TASK gives SrBaSi (space group P4₂/mmc) a hole eff. mass (directional harmonic avg.) of 0.693 m0. TM gives Cs₂Al₂Sb₂S (space group C2/m) a hole eff. mass (directional harmonic avg.) of 0.417 m0. mTASK predicts that CaMg₂NSb (space group P4/mmm) has a hole eff. mass (directional harmonic avg.) of 0.215 m0 and a median photon energy hν for optical transitions of 4.924 eV. LDA predicts that YInGaAlP₄ (space group Pm) has a hole eff. mass (directional harmonic avg.) of 0.790 m0. PBEsol predicts that ZnAl₂SnO₆ (space group R3) has a hole eff. mass (directional harmonic avg.) of 1.980 m0, an isotropic shear modulus μ (Hill approximation) of 101.4 GPa, a Hill-averaged Young's modulus of 259.8 GPa, a single-crystal elastic constant C11 of 381.5 GPa and a single-crystal elastic constant C12 of 158.4 GPa. PBEsol gives MgCd₂WO₆ (space group R3) a hole eff. mass (directional harmonic avg.) of 2.481 m0, an isotropic shear modulus μ (Hill approximation) of 64.85 GPa, a Hill-averaged Young's modulus of 167.7 GPa, a single-crystal elastic constant C11 of 258.1 GPa and a single-crystal elastic constant C12 of 120.5 GPa. HSEsol+SOC predicts that BaSr₃CaO₅ (space group Cm) (remark: doubtful) has a hole eff. mass (directional harmonic avg.) of 0.847 m0. r2SCAN+D3(BJ)-ATM+SOC predicts that LuBS₃ (space group C2/m) has a hole eff. mass (directional harmonic avg.) of 0.722 m0. LDA gives LiAsCO (space group Cmcm) a hole eff. mass (directional harmonic avg.) of 0.645 m0. r2SCAN gives Ba4Tl3InSb4 (space group Cm) a hole eff. mass (directional harmonic avg.) of 0.424 m0, an isotropic shear modulus μ (Hill approximation) of 16.98 GPa, a Hill-averaged Young's modulus of 42.73 GPa, a highest zone-center phonon frequency of the computed cell of 128.1 cm⁻¹, an E_mix (ref. BaTlSb and BaInSb, both P63mc) of 2.078 meV per atom and a Poisson's ratio (Voigt–Reuss–Hill average) of 0.259. PBEsol gives LiLa2CuO2S2 (space group P-4m2) a hole eff. mass (directional harmonic avg.) of 0.721 m0, an isotropic shear modulus μ (Hill approximation) of 46.05 GPa, a Hill-averaged Young's modulus of 116.5 GPa, a single-crystal elastic constant C11 of 174.9 GPa and a single-crystal elastic constant C12 of 42.78 GPa. GLLB-SC predicts that BaSbH (space group R3m) has a hole eff. mass (directional harmonic avg.) of 0.290 m0.